[r²SCAN on HSE06 geometries] h-boron nitride in P6_3/mmc, hexagonal, antisite boron on the nitrogen sublattice complexed with an oxygen dopant on a nitrogen site (B_N–O_N), at the measured lattice, charge 0, spin 1/2, about C1 symmetry, nucleus: B with 3 B at 1.55 to 1.58 Å, part of the defect and with the most spin: quadrupole coupling eQVzz/h of ¹¹B = 4.38 MHz, net spin on the atom (in its Voronoi cell) = 0.431 electrons